HISS predicts that tetragonal ordered Cs0.5Li0.5Cl (space group P4/nmm) has a calculated direct gap E_g,dir of 7.257 eV.
DFT (LDA) gives tetragonal NbYSi (100) (space group I4/mmm) (7.9 Å film) a N(E) within ~0.2 eV of E_F of 1.194 states/eV per atom.